formula	case	theory	remark	E_bind (>0 if bound) with respect to 2 separate F_i at 4.8 Å inside a-Al₂O₃, EF at the a-In₃GaZn₂O₈ valence-band maximum [eV]	Eb (positive = bound) vs. 2 isolated interstitial F atoms 4.8 Å into a-Al₂O₃, EF at midgap of a-In₃GaZn₂O₈ [eV]	EB (bound if positive) relative to 2 separate interstitial F atoms at 4.8 Å in a-Al₂O₃, for EF = E_CBM(a-In₃GaZn₂O₈) [eV]
oxygen vacancy with 2 incorporated fluorine atoms near the interface of amorphous Al₂O₃ on amorphous In₃GaZn₂O₈	a-Al₂O₃ side of interface 1, d = 5.2 Å	DFT (r2SCAN)	one site in one model; a nearby site is lower; a lower state of another sort isn't counted; a lower structure may be missing; not checked against measurements	2.53	2.53	2.53